DFT results

Ti5Ru6As (space group Immm), (001) surface, 19.3 Å film | r²SCAN+D3(BJ) | E$_{surf}$ 3.37 J/m2
monoclinic Sr$_{3}$In$_{4}$Ga$_{2}$ (space group C2/m) | DFT-PBEsol | DOS near E$_{F}$ (about ±0.2 eV) 0.395 states/eV per atom | modulus of rigidity (Hill average) 25.49 GPa | Young's modulus E in the Hill approximation 62.71 GPa | Poisson's ratio (Voigt–Reuss–Hill average) 0.230 | longitudinal sound speed in the polycrystalline material 3.559 km s⁻¹ | aggregate shear-wave velocity V$_{S}$ 2.107 km s⁻¹
triclinic SrAs$_{2}$S$_{4}$ (space group P1) | AM05 | average volume per atom 26.1 Å3/atom
Ca2AlGeAs (space group P21/m), (010) surface, 12.7 Å film | HSEsol | IP 3.93 eV
phenacite-type germanium(IV) nitride, scandium substituting for germanium (ScGe), 1 in 12 | DFT-HSE06 (remark: doubtful: it includes the strain energy of another functional's geometry) | substitutional energy -0.65 eV
tetragonal Sc$_{3}$Ru$_{4}$Si (space group P4/mmm), neutral scandium vacancy (VSc) (14-fold site), 32-atom cell, from the pure elements | DFT-r2SCAN | E$_{f}$ 4.73 eV
Rh2Pt3 (space group I4/mmm) | DFT-PBEsol | average volume per atom 14.4 Å3/atom
triclinic In$_{6}$P$_{3}$As$_{2}$Sb (space group P1), neutral antisite antimony on the phosphorus sublattice (SbP) (site 3 of 3), 36-atom cell, from the pure elements | SevenNet-0 (machine-learned potential) | E$_{f}$ 0.26 eV